First-principles data

Formula, Case, Method, Remark, Ga 1s XPS binding energy shift (initial-state approximation) referenced to the mean of all Ga sites in the defect-free film [eV], Defect-induced initial-state shift in the Ga 1s binding energy of the same atom [eV]
amorphous Ga-Zn oxide (Ga:Zn = 5:1), "Ga atom (neighbours O at 1.82, 1.83 and 1.85 Å; H at 1.58 Å; nearest metal Ga at 3.07 Å; 1.58 Å from the defect) at an O vacancy holding one H (charge +1; as H on metal; the missing O was bonded to 3 Ga; nearest metals Ga at 1.9 Å, Ga at 2.0 Å, Ga at 2.1 Å, Ga at 3.0 Å and Ga at 3.5 Å)", DFT-r2SCAN, "not checked against measurements; a learned potential made the glass; without the cell's charged background, about 0.2 eV higher per unit of positive charge; with the core hole its sign may differ", -0.35, 0.09
amorphous InGaZnO_x (In/Ga/Zn molar ratio 3/2/1), "Ga atom (bonded to 4 O; 2.74 Å from the defect) at interstitial H (charge +1; as a hydroxyl; nearest metals In at 2.6 Å, In at 2.6 Å, Ga at 2.6 Å, Ga at 2.7 Å and In at 3.0 Å)", DFT-r2SCAN, "not checked against measurements; a learned potential made the glass; without the cell's charged background, about 0.2 eV higher per unit of positive charge; with the core hole its sign may differ", -0.24, 0.22
amorphous In-Ga oxide (In:Ga = 1:5), "Ga atom (bonded to 4 O; 2.71 Å from the defect) at interstitial H (charge -1; as H on metal; nearest metals Ga at 1.7 Å, Ga at 1.8 Å, Ga at 2.7 Å, Ga at 3.2 Å and Ga at 3.2 Å)", DFT-r2SCAN, "not checked against measurements; a learned potential made the glass; usually not the lowest form at this charge; without the cell's charged background, about 0.2 eV higher per unit of positive charge; with the core hole its sign may differ", 0.07, -0.11
"indium gallium oxide (amorphous, 1 In per 1 Ga)", "Ga atom (neighbours O at 1.82, 1.89 and 1.93 Å; H at 1.56 Å; nearest metal Ga at 2.88 Å; 1.56 Å from the defect) at an O vacancy with one H 3.0 Å away (charge +1; as H on metal; the missing O was bonded to 2 In and 2 Ga; the metals nearest to the vacant site are In at 2.2 Å, Ga at 2.4 Å, Ga at 2.4 Å, In at 2.8 Å and Ga at 3.4 Å)", DFT-r2SCAN, "not checked against measurements; a learned potential made the glass; without the cell's charged background, about 0.2 eV higher per unit of positive charge; with the core hole its sign may differ", -0.02, -0.05
"gallium zinc oxide (amorphous, 1 Ga per 1 Zn)", "Ga atom (bonded to 4 O; 3.96 Å from the defect) at an O vacancy (charge 0; the missing O was bonded to 4 Zn; nearest metals Zn at 1.8 Å, Zn at 1.8 Å, Zn at 1.9 Å, Zn at 3.0 Å and Ga at 3.3 Å)", DFT-r2SCAN, not checked against measurements; a learned potential made the glass; with the core hole its sign may differ, -0.38, -0.16
"gallium zinc oxide (amorphous, 2 Ga per 1 Zn)", "Ga atom (bonded to 4 O; 3.06 Å from the defect) at interstitial H (charge +1; as a hydroxyl; nearest metals Ga at 2.2 Å, Ga at 2.4 Å, Ga at 2.6 Å, Ga at 3.1 Å and Zn at 3.3 Å)", DFT-r2SCAN, "not checked against measurements; a learned potential made the glass; without the cell's charged background, about 0.2 eV higher per unit of positive charge; with the core hole its sign may differ", -0.12, 0.27
amorphous In-Ga-Zn oxide (In:Ga:Zn = 2:1:2), "Ga atom (bonded to 4 O; 3.63 Å from the defect) at an O vacancy (charge +2; the missing O was bonded to 1 In, 1 Ga and 1 Zn; nearest metals Zn at 2.7 Å, Zn at 2.7 Å, Ga at 2.8 Å, In at 3.1 Å and Ga at 3.6 Å)", DFT-r2SCAN, "not checked against measurements; a learned potential made the glass; includes a lasting rearrangement of the glass; without the cell's charged background, about 0.2 eV higher per unit of positive charge; with the core hole its sign may differ", 0.10, 0.01
amorphous Ga2O3, "Ga atom (bonded to 5 O; 2.58 Å from the defect) at interstitial H (charge -1; as H on metal; nearest metals Ga at 1.5 Å, Ga at 2.6 Å, Ga at 2.6 Å, Ga at 2.7 Å and Ga at 3.4 Å)", DFT-r2SCAN, "not checked against measurements; a learned potential made the glass; usually not the lowest form at this charge; without the cell's charged background, about 0.2 eV higher per unit of positive charge; with the core hole its sign may differ", -0.13, 0.07
amorphous InGaZnO_x (In/Ga/Zn molar ratio 1/4/1), "Ga atom (bonded to 4 O and 1 H; to 5 O without the defect; 1.82 Å from the defect) at an O vacancy holding one H (charge +1; as H on metal; the missing O was bonded to 3 Ga and 1 Zn; nearest metals Ga at 1.8 Å, Ga at 2.0 Å, Ga at 2.4 Å, Zn at 2.6 Å and Ga at 3.6 Å)", DFT-r2SCAN, "not checked against measurements; a learned potential made the glass; without the cell's charged background, about 0.2 eV higher per unit of positive charge; with the core hole its sign may differ", 0.07, 0.48
amorphous InGaZnO_x (In/Ga/Zn molar ratio 1/2/1), "Ga atom (bonded to 4 O; 3.93 Å from the defect) at interstitial H (charge +1; as a hydroxyl; nearest metals Ga at 2.4 Å, Ga at 2.5 Å, In at 2.6 Å, Ga at 2.7 Å and In at 3.0 Å)", DFT-r2SCAN, "not checked against measurements; a learned potential made the glass; without the cell's charged background, about 0.2 eV higher per unit of positive charge; with the core hole its sign may differ", -0.15, 0.06
"indium gallium oxide (amorphous, 1 In per 2 Ga)", "Ga atom (neighbours O at 1.84, 1.86, 2.08 and 2.18 Å; H at 1.54 Å; nearest metal Ga at 3.08 Å; 1.54 Å from the defect) at an O vacancy with two H 3.5 and 4.1 Å away (charge 0; as two H on metals; the missing O was bonded to 1 In and 2 Ga; the metals nearest to the vacant site are Ga at 2.0 Å, In at 2.0 Å, Ga at 2.3 Å, In at 3.0 Å and In at 3.5 Å)", DFT-r2SCAN, not checked against measurements; a learned potential made the glass; with the core hole its sign may differ, 0.02, -0.16
"indium gallium oxide (amorphous, 2 In per 1 Ga)", "Ga atom (bonded to 4 O; 3.43 Å from the defect) at interstitial H (charge +1; as a hydroxyl; nearest metals Ga at 2.4 Å, Ga at 2.4 Å, Ga at 2.4 Å, In at 2.8 Å and In at 2.9 Å)", DFT-r2SCAN, "not checked against measurements; a learned potential made the glass; without the cell's charged background, about 0.2 eV higher per unit of positive charge; with the core hole its sign may differ", -0.34, 0.02